DFT results

HSE06 run on NiGe2 in Pnnm (remark: without LO-TO splitting) finished: top zone-centre optical mode = 276 cm⁻¹
HSE06+D3(BJ) run on trigonal Ga5 In3 S3 Se5 in P3m1, ε_biax = +1.5% in the (0001) plane, all other strains zero (remark: without LO-TO splitting) finished: top zone-centre optical mode = 321 cm⁻¹
r2SCAN+D3(BJ) run on rhombohedral WO2 (tungsten dioxide) in R3m (remark: without LO-TO splitting) finished: top zone-centre optical mode = 739 cm⁻¹
PBEsol run on orthorhombic C1 Ge1 Si4 in Imm2, using the SnSi4C cell parameters (remark: without LO-TO splitting) finished: top zone-centre optical mode = 538 cm⁻¹
PET-MAD-S 1.6 (machine-learned potential) run on Cs2PbCl4Br2 in I4/mmm (remark: without LO-TO splitting) finished: top zone-centre optical mode = 252 cm⁻¹
PBEsol run on trigonal Cd1 Mg1 S1 Se1 in P3m1, 1.5 GPa (remark: without LO-TO splitting) finished: top zone-centre optical mode = 345 cm⁻¹
HSE06 run on cubic Hf1 In3 N4 in Pm-3m, (110) biaxial strain, ε = -0.8% (remark: without LO-TO splitting) finished: top zone-centre optical mode = 504 cm⁻¹
HSE06 run on tetragonal Hf1 Ir2 Si2 in I4/mmm, using the HfNi2Si2 cell parameters (remark: without LO-TO splitting) finished: top zone-centre optical mode = 727 cm⁻¹
r²SCAN run on half-Heusler HfRhAs (remark: without LO-TO splitting) finished: top zone-centre optical mode = 211 cm⁻¹
r²SCAN run on triclinic H1 Na2 P1 S4 in P1 (remark: without LO-TO splitting) finished: top zone-centre optical mode = 2493 cm⁻¹
HSE06 run on tetragonal Au1 Ge1 Mn2 in P4/mmm (remark: without LO-TO splitting) finished: top zone-centre optical mode = 198 cm⁻¹
AM05 run on tetragonal Ba2 Bi1 N1 Sr1 in P4/mmm (remark: without LO-TO splitting) finished: top zone-centre optical mode = 135 cm⁻¹
LDA run on orthorhombic Bi1 Ga1 O4 in Cmmm, +2.25% shear deformation between [100] and [001] (remark: without LO-TO splitting) finished: top zone-centre optical mode = 683 cm⁻¹
r²SCAN run on trigonal Cs1 Mg2 Na1 Sb2 in P-3m1, using the CsNaCd2Sb2 cell parameters (remark: without LO-TO splitting) finished: top zone-centre optical mode = 264 cm⁻¹
PBEsol run on Ba3NAs in P63/mmc (remark: without LO-TO splitting) finished: top zone-centre optical mode = 461 cm⁻¹
r²SCAN run on rhombohedral Pd3 Pt1 Sr2 in R-3m, (10-10) biaxial strain, ε = +0.8% (remark: without LO-TO splitting) finished: top zone-centre optical mode = 208 cm⁻¹